Simulation summary

MgPbC₄N₄S₄ in No. 82; DFT-PBEsol (remark: without LO-TO splitting); highest Γ-point phonon frequency: 2144 1/cm
CdHg₂ZnTeS₃ in No. 38, +6.75% [010]/[001] shear strain; Stillinger-Weber (force field); lowest optical phonon frequency at Γ (imaginary shown as negative): 59.76 1/cm
CuAlI4 in I-4; DFT (r2SCAN); average volume per atom: 37.9 Å³ per atom
Ir₂Ni in No. 164, -2% [112̄0] uniaxial strain; HISS; calculated band gap: 0.00 eV
Ru₂Pt in No. 187; HSEsol; calculated band gap: 0.00 eV
Zr5Nb in C2/m; DFT-PBEsol; lowest optical phonon frequency at Γ (imaginary shown as negative): -33.36 1/cm
Na₂YScSeS₃ in No. 6; PBE0; calculated smallest direct gap: 3.464 eV
CsZnTlCl4 in I4mm; DSH; calculated band gap: 6.34 eV
LaCuAl₃ in No. 42; PBEsol+SOC; electronic DOS in a window of about ±0.4 eV centered on the Fermi energy: 0.305 states/eV per atom
PtGeSi in No. 129; DFT-PBEsol; average volume per atom: 17.0 Å³ per atom
AgAlSe₂ in No. 156; hybrid DFT (HSE06); calculated band gap: 1.87 eV [measured: AgAlSe2 (chalcopyrite, I-42d): band gap = 2.55 eV]
RbHgP in No. 129; optPBE-vdW; average volume per atom: 29.3 Å³ per atom
Rb₂CdF₂Br₂ in No. 139; hybrid DFT (HSE06); average volume per atom: 26.4 Å³ per atom
BiInSb₂S₆ in No. 8; rVV10; enthalpy of formation: -0.47 eV atom⁻¹
FePt₅ in No. 65; hybrid DFT (HSE06); electronic DOS in a window of about ±0.2 eV centered on the Fermi energy: 0.373 states/eV per atom; spin polarisation near the Fermi level: -17.36 %; largest local magnetic moment (spin contribution): 3.800 Bohr magnetons
wurtz-stannite Cu₂CdSiSe₄, +2% [100] uniaxial strain; DFT (r2SCAN); average volume per atom: 22.6 Å³ per atom
ScIrGa₂ in No. 63; DFT-PBEsol; θ_D from elastic constants: 256.8 K
Ti₄CuAg in No. 65; r2SCAN+rVV10; enthalpy of formation: -0.07 eV atom⁻¹
Ti₆Ga₂O in No. 225; TPSSh (remark: doubtful); calculated smallest direct gap: 0.499 eV
MgV₂O₆ in No. 38; HISS; calculated smallest direct gap: 4.676 eV
CaCu₄P₂ in No. 166; PET-OMAD-S (machine-learned potential); G_Hill: 29.71 GPa; Hill Young's modulus E_H: 80.92 GPa; single-crystal elastic constant C11: 191.9 GPa; single-crystal elastic constant C12: 91.88 GPa; single-crystal elastic constant C13: 46.17 GPa; single-crystal elastic constant C33: 146.9 GPa
CaRhP in I41md; r2SCAN+rVV10; electronic DOS in a window of about ±0.2 eV centered on the Fermi energy: 0.432 states/eV per atom
TiNb₃S₈ in No. 12; HISS; electronic DOS in a window of about ±0.4 eV centered on the Fermi energy: 0.358 states/eV per atom
WAl in Cmcm; DFT (r2SCAN); electronic DOS in a window of about ±0.2 eV centered on the Fermi energy: 0.555 states/eV per atom; ⟨v_F⟩: 4.136 10⁵ m/s